DFT results

MgCdAl4S8 (F-43m) / GGA-PBE / hole eff. mass (directional harmonic avg.) 0.858 m₀
SnGe3Se4 (P21/m), sheet, 2 layers / rev-vdW-DF2 / hole eff. mass (directional harmonic avg.) 0.263 m₀
InGaSSe (R3m) / r²SCAN+D4 / hole eff. mass (directional harmonic avg.) 0.283 m₀
Pb2MoWO8 (I-4) / GGA-PBE / hole eff. mass (directional harmonic avg.) 1.495 m₀
BiSbTe2Se (R3m) / PBE+D3(BJ) (remark: doubtful: the gap is so narrow that the bands may be inverted) / hole eff. mass (directional harmonic avg.) 0.076 m₀
ordered Sn0.1Ge0.1Si0.8 (P1) / GGA-PBE / hole eff. mass (directional harmonic avg.) 0.198 m₀
Mg3P2 (magnesium phosphide) (Pn-3m) / GGA-PBEsol / hole eff. mass (directional harmonic avg.) 0.613 m₀
ordered InCl0.5Br0.5 (Amm2), 2D sheet, 2 layers / vdW-DF-cx / hole eff. mass (directional harmonic avg.) 0.250 m₀
Pb2ZrTiO6 (PZT 50/50) (I4/m) / r²SCAN / hole eff. mass (directional harmonic avg.) 0.677 m₀ / maximum phonon frequency at Γ (simulation cell) 797.1 cm-1
Cs2PtCl3F3 (Fmm2) / GGA-PBEsol (remark: doubtful) / hole eff. mass (directional harmonic avg.) 2.715 m₀
lutetium tantalum niobium oxide Lu2TaNbO8 (P2) / r²SCAN / hole eff. mass (directional harmonic avg.) 1.775 m₀
ZnCd3TeSe3 (R3m) / r²SCAN+D3(BJ) / hole eff. mass (directional harmonic avg.) 0.247 m₀ / E_mix (ref. ZnCd3Te4 and ZnCd3Se4, both P-43m) 12.85 meV atom⁻¹
Sc2Ge2S5 (P-3m1), 2D sheet, 2 layers / rev-vdW-DF2 / hole eff. mass (directional harmonic avg.) 0.761 m₀
Bi3SbSeS2Te3 (Cm) / PBE+D3(BJ) / hole eff. mass (directional harmonic avg.) 0.225 m₀ / E_mix (ref. Bi3SbS3Te3 and Bi3SbSe3Te3, both Cm) -2.407 meV atom⁻¹
Mg4SnSiO8 (F-43m) / PBE+D3(BJ) (remark: doubtful) / hole eff. mass (directional harmonic avg.) 3.402 m₀
bismuth aluminum gallium oxide Bi2AlGaO6 (R3) / PBE+D3(BJ) / hole eff. mass (directional harmonic avg.) 1.637 m₀